Simulation summary

Li at the Al position paired with Li at the Al position in wurtzite aluminum nitride (P6<sub>3</sub>mc) (energetically preferred configuration in each charge state) was studied in hybrid DFT (HSE06) (remark: the pair may not be bound; not checked against measurements), where its formation enthalpy change ΔH<sub>f</sub> of the defect (q = -2, E<sub>F</sub> = E<sub>VBM</sub>) at -1.5% hydrostatic volumetric strain equals 144 meV, its formation enthalpy change ΔH<sub>f</sub> of the defect (q = -2, E<sub>F</sub> = E<sub>VBM</sub>) at +1.5% hydrostatic volumetric strain equals -160 meV, its change in defect formation energy at -2% biaxial strain in the (001) plane for charge state -2, with the Fermi level at the VBM equals 674 meV, its change in defect formation energy at +2% biaxial strain in the (001) plane for charge state -2, with the Fermi level at the VBM equals -856 meV, its strain-induced shift in formation energy for the lowest-energy defect orientation, uniaxial stress along [100], -1% strain, q = -2, E<sub>F</sub> = E<sub>VBM</sub> equals 124 meV and its strain-induced shift in formation energy for the lowest-energy defect orientation, uniaxial stress along [100], +1% strain, q = -2, E<sub>F</sub> = E<sub>VBM</sub> equals -169 meV.

Antisite In on the P sublattice in zinc-blende indium phosphide (F-43m) (energetically preferred configuration in each charge state) was studied in hybrid DFT (HSE06), where its formation enthalpy change ΔH<sub>f</sub> of the defect (q = +1, E<sub>F</sub> = E<sub>VBM</sub>) at -1.5% hydrostatic volumetric strain equals 136 meV, its formation enthalpy change ΔH<sub>f</sub> of the defect (q = +1, E<sub>F</sub> = E<sub>VBM</sub>) at +1.5% hydrostatic volumetric strain equals -134 meV, its E<sub>f</sub>(ε) − E<sub>f</sub>(0) for charge state q = +1 with E<sub>F</sub> at the VBM, biaxial strain ε = -2% in the (001) plane, most favorable orientation equals 227 meV, its E<sub>f</sub>(ε) − E<sub>f</sub>(0) for charge state q = +1 with E<sub>F</sub> at the VBM, biaxial strain ε = +2% in the (001) plane, most favorable orientation equals -55 meV, its strain-induced shift in formation energy for the lowest-energy defect orientation, uniaxial stress along [110], -1% strain, q = +1, E<sub>F</sub> = E<sub>VBM</sub> equals 91 meV and its strain-induced shift in formation energy for the lowest-energy defect orientation, uniaxial stress along [110], +1% strain, q = +1, E<sub>F</sub> = E<sub>VBM</sub> equals -11 meV.

Al at the Si position paired with F at the O position in zircon (ZrSiO<sub>4</sub>) (energetically preferred configuration in each charge state) was studied in hybrid DFT (HSE06) (remark: the supercell may bias an open shell's anisotropy; not checked against measurements), where its formation enthalpy change ΔH<sub>f</sub> of the defect (q = +1, E<sub>F</sub> = E<sub>VBM</sub>) at -1.5% hydrostatic volumetric strain equals 107 meV, its formation enthalpy change ΔH<sub>f</sub> of the defect (q = +1, E<sub>F</sub> = E<sub>VBM</sub>) at +1.5% hydrostatic volumetric strain equals -105 meV, its change in defect formation energy at -2% biaxial strain in the (001) plane for charge state +1, with the Fermi level at the VBM equals 97 meV, its change in defect formation energy at +2% biaxial strain in the (001) plane for charge state +1, with the Fermi level at the VBM equals -60 meV, its strain-induced shift in formation energy for the lowest-energy defect orientation, uniaxial stress along [100], -1% strain, q = +1, E<sub>F</sub> = E<sub>VBM</sub> equals 18 meV and its strain-induced shift in formation energy for the lowest-energy defect orientation, uniaxial stress along [100], +1% strain, q = +1, E<sub>F</sub> = E<sub>VBM</sub> equals -22 meV.

Y at the La position paired with Y at the La position in hexagonal lanthanum oxide (P-3m1) (energetically preferred configuration in each charge state) was studied in hybrid DFT (HSE06) (remark: the supercell may bias an open shell's anisotropy; not checked against measurements), where its formation enthalpy change ΔH<sub>f</sub> of the defect (q = +1, E<sub>F</sub> = E<sub>VBM</sub>) at -1.5% hydrostatic volumetric strain equals -117 meV, its formation enthalpy change ΔH<sub>f</sub> of the defect (q = +1, E<sub>F</sub> = E<sub>VBM</sub>) at +1.5% hydrostatic volumetric strain equals 98 meV, its change in defect formation energy at -2% biaxial strain in the (001) plane for charge state +1, with the Fermi level at the VBM equals -191 meV, its change in defect formation energy at +2% biaxial strain in the (001) plane for charge state +1, with the Fermi level at the VBM equals 225 meV, its strain-induced shift in formation energy for the lowest-energy defect orientation, uniaxial stress along [100], -1% strain, q = +1, E<sub>F</sub> = E<sub>VBM</sub> equals 10 meV and its strain-induced shift in formation energy for the lowest-energy defect orientation, uniaxial stress along [100], +1% strain, q = +1, E<sub>F</sub> = E<sub>VBM</sub> equals 20 meV.

Si at the Hf position paired with Ta at the Hf position in ferroelectric orthorhombic hafnium oxide (energetically preferred configuration in each charge state) was studied in hybrid DFT (HSE06) (remark: not checked against measurements), where its formation enthalpy change ΔH<sub>f</sub> of the defect (q = -1, E<sub>F</sub> = E<sub>VBM</sub>) at -1.5% hydrostatic volumetric strain equals 48 meV, its formation enthalpy change ΔH<sub>f</sub> of the defect (q = -1, E<sub>F</sub> = E<sub>VBM</sub>) at +1.5% hydrostatic volumetric strain equals -55 meV, its change in defect formation energy at -2% biaxial strain in the (001) plane for charge state -1, with the Fermi level at the VBM equals 221 meV, its change in defect formation energy at +2% biaxial strain in the (001) plane for charge state -1, with the Fermi level at the VBM equals -356 meV, its ΔE<sub>f</sub> (q = -1, E<sub>F</sub> = E<sub>VBM</sub>) at -1% strain under uniaxial stress along [100] equals 43 meV and its ΔE<sub>f</sub> (q = -1, E<sub>F</sub> = E<sub>VBM</sub>) at +1% strain under uniaxial stress along [100] equals -62 meV.

Within hybrid DFT (HSE06), Cr at the Ga position in zinc-blende gallium phosphide (F-43m) (energetically preferred configuration in each charge state) (remark: not checked against measurements) is found to have a change in defect formation energy at -1.5% volumetric strain under hydrostatic deformation, charge state 0 of 4 meV, a change in defect formation energy at +1.5% volumetric strain under hydrostatic deformation, charge state 0 of -6 meV, a change in defect formation energy at -2% biaxial strain in the (001) plane, most favorable orientation, charge state 0 of -108 meV, a change in defect formation energy at +2% biaxial strain in the (001) plane, most favorable orientation, charge state 0 of -90 meV, a formation enthalpy change of the defect in charge state 0 with uniaxial loading along [110] to -1% strain, preferred orientation of -17 meV and a formation enthalpy change of the defect in charge state 0 with uniaxial loading along [110] to +1% strain, preferred orientation of -56 meV.

Substitutional In paired with an interstitial Li atom in diamond-cubic germanium (energetically preferred configuration in each charge state) was studied in hybrid DFT (HSE06), where its change in defect formation energy at -1.5% volumetric strain under hydrostatic deformation, charge state 0 equals 120 meV, its change in defect formation energy at +1.5% volumetric strain under hydrostatic deformation, charge state 0 equals -117 meV, its change in defect formation energy at -2% biaxial strain in the (001) plane, most favorable orientation, charge state 0 equals 210 meV, its change in defect formation energy at +2% biaxial strain in the (001) plane, most favorable orientation, charge state 0 equals -203 meV, its formation enthalpy change of the defect in charge state 0 with uniaxial loading along [110] to -1% strain, preferred orientation equals 44 meV and its formation enthalpy change of the defect in charge state 0 with uniaxial loading along [110] to +1% strain, preferred orientation equals -57 meV.

Hf at the Al position paired with an O monovacancy in rhombohedral perovskite lanthanum aluminate (energetically preferred configuration in each charge state) was studied in hybrid DFT (HSE06) (remark: rough, as the host's stress is far from linear; the supercell may bias an open shell's anisotropy; not checked against measurements), where its change in defect formation energy at -1.5% volumetric strain under hydrostatic deformation, charge state 0 equals 240 meV, its change in defect formation energy at +1.5% volumetric strain under hydrostatic deformation, charge state 0 equals -236 meV, its ΔE<sub>form</sub> (+2% biaxial strain, (001) plane, q = 0) equals -548 meV, its formation enthalpy change of the defect in charge state 0 with uniaxial loading along [100] to -1% strain, preferred orientation equals 10 meV and its formation enthalpy change of the defect in charge state 0 with uniaxial loading along [100] to +1% strain, preferred orientation equals -75 meV.

Within hybrid DFT (HSE06), Ge at the Al position paired with N at the O position in corundum (alumina) (energetically preferred configuration in each charge state) (remark: the pair may not be bound; not checked against measurements) is found to have a formation enthalpy change ΔH<sub>f</sub> of the defect (q = -2, E<sub>F</sub> = E<sub>VBM</sub>) at -1.5% hydrostatic volumetric strain of 396 meV, a formation enthalpy change ΔH<sub>f</sub> of the defect (q = -2, E<sub>F</sub> = E<sub>VBM</sub>) at +1.5% hydrostatic volumetric strain of -392 meV, a change in defect formation energy at -2% biaxial strain in the (001) plane for charge state -2, with the Fermi level at the VBM of 934 meV, a change in defect formation energy at +2% biaxial strain in the (001) plane for charge state -2, with the Fermi level at the VBM of -1344 meV, a strain-induced shift in formation energy for the lowest-energy defect orientation, uniaxial stress along [100], -1% strain, q = -2, E<sub>F</sub> = E<sub>VBM</sub> of 138 meV and a strain-induced shift in formation energy for the lowest-energy defect orientation, uniaxial stress along [100], +1% strain, q = -2, E<sub>F</sub> = E<sub>VBM</sub> of -258 meV.

Within hybrid DFT (HSE06), Cd at the Ga position paired with Sn at the Ga position in wurtzite gallium nitride (energetically preferred configuration in each charge state) (remark: not checked against measurements) is found to have a formation enthalpy change ΔH<sub>f</sub> of the defect (q = +1, E<sub>F</sub> = E<sub>VBM</sub>) at -1.5% hydrostatic volumetric strain of 289 meV, a formation enthalpy change ΔH<sub>f</sub> of the defect (q = +1, E<sub>F</sub> = E<sub>VBM</sub>) at +1.5% hydrostatic volumetric strain of -281 meV, a change in defect formation energy at +2% biaxial strain in the (001) plane for charge state +1, with the Fermi level at the VBM of -604 meV, a strain-induced shift in formation energy for the lowest-energy defect orientation, uniaxial stress along [100], -1% strain, q = +1, E<sub>F</sub> = E<sub>VBM</sub> of 162 meV and a strain-induced shift in formation energy for the lowest-energy defect orientation, uniaxial stress along [100], +1% strain, q = +1, E<sub>F</sub> = E<sub>VBM</sub> of -98 meV.

Al at the Zn position paired with an interstitial H atom in sphalerite zinc telluride (energetically preferred configuration in each charge state) was studied in hybrid DFT (HSE06) (remark: the pair may not be bound; not checked against measurements), where its formation enthalpy change ΔH<sub>f</sub> of the defect (q = +2, E<sub>F</sub> = E<sub>VBM</sub>) at -1.5% hydrostatic volumetric strain equals 125 meV, its formation enthalpy change ΔH<sub>f</sub> of the defect (q = +2, E<sub>F</sub> = E<sub>VBM</sub>) at +1.5% hydrostatic volumetric strain equals -123 meV, its E<sub>f</sub>(ε) − E<sub>f</sub>(0) for charge state q = +2 with E<sub>F</sub> at the VBM, biaxial strain ε = +2% in the (001) plane, most favorable orientation equals 17 meV, its strain-induced shift in formation energy for the lowest-energy defect orientation, uniaxial stress along [110], -1% strain, q = +2, E<sub>F</sub> = E<sub>VBM</sub> equals 127 meV and its strain-induced shift in formation energy for the lowest-energy defect orientation, uniaxial stress along [110], +1% strain, q = +2, E<sub>F</sub> = E<sub>VBM</sub> equals -5 meV.

Mg on Ge's site in α-quartz GeO2 (P3121) (in its lowest form at each charge) was studied in hybrid DFT (HSE06) (remark: not checked against measurements), where its formation enthalpy change ΔH<sub>f</sub> of the defect (q = -2, E<sub>F</sub> = E<sub>VBM</sub>) at -1.5% hydrostatic volumetric strain equals 32 meV, its formation enthalpy change ΔH<sub>f</sub> of the defect (q = -2, E<sub>F</sub> = E<sub>VBM</sub>) at +1.5% hydrostatic volumetric strain equals -39 meV, its change in defect formation energy at -2% biaxial strain in the (001) plane for charge state -2, with the Fermi level at the VBM equals 38 meV, its change in defect formation energy at +2% biaxial strain in the (001) plane for charge state -2, with the Fermi level at the VBM equals -123 meV, its strain-induced shift in formation energy for the lowest-energy defect orientation, uniaxial stress along [100], -1% strain, q = -2, E<sub>F</sub> = E<sub>VBM</sub> equals 0 meV and its strain-induced shift in formation energy for the lowest-energy defect orientation, uniaxial stress along [100], +1% strain, q = -2, E<sub>F</sub> = E<sub>VBM</sub> equals -33 meV.